Simulation summary

Compound; Space group; System; Theory; Remark; Result
MoSTe; P3m1, trigonal; neutral vacancy on the Mo sublattice (site 2 of 4), 36 atoms/cell; LDA; -; calculated energy gap between occupied and unoccupied states 0.000 eV
matlockite-type BaFCl; P4/nmm, tetragonal; -; PBE0@PBE; -; "calculated maximum gap around the Fermi energy 7.649 eV; calculated energy gap between occupied and unoccupied states 7.649 eV"
C; -; substitutional Li dopant in a sheet, 1.39% Li doping; r2SCAN; doubtful: the moment doesn't fit the electron count, so bands are partly filled on this k-mesh; "total magnetization of the cell 2 Bohr magnetons; largest local magnetic moment (spin contribution) 0.239 Bohr magnetons"
Hf4CN; Cmmm; -; PBEsol; -; volume 15 Å³/atom
AlAs; -; slab model of the (110) surface, approximately 14 Å thick, with N on the outermost As sites; PBEsol; -; "nearest-neighbor distance averaged over all atoms 2.236 angstrom; out-of-plane distance between the outermost atoms 10.65 angstrom; d_NN between a substituted site and the rest of the film 1.859 angstrom"
Ga₆PAs₅(010) surface; Cm, monoclinic; 18.2-Å-thick slab; PBE+D3(BJ); doubtful: it includes the strain energy of another functional's geometry; surface energy per unit area 0.8 J m-2
L1₁-ordered PtCu; -; neutral Cu-on-Pt antisite, 32 atoms/cell; PBEsol; -; "average outward relaxation of the first-neighbor shell around the defect -0.026 angstrom; max. displacement of host atoms 0.032 angstrom"
BeOs2Si; Fm-3m; -; MACE-MPA-0 (machine-learned potential); -; heat of formation -0.3 eV atom⁻¹
TiW; P2₁/m, monoclinic; -; LDA; doubtful: it includes the strain energy of another functional's geometry; heat of formation 0.0 eV atom⁻¹
MnCo; P-6m2; (11-20) surface, 8.5 Å film; PET-OMat-S (machine-learned potential); -; surface energy per unit area 2.8 J m-2
InGaAlAs3; P3m1; -; MACE-MPA-0+D3(BJ) (machine-learned potential); without LO-TO splitting; maximum zone-center phonon frequency (no LO-TO splitting) 349 cm^-1
MoNi₃(100) surface; Pmmn, orthorhombic; 4.2-Å-thick slab; r2SCAN; -; work function Φ 5.1 eV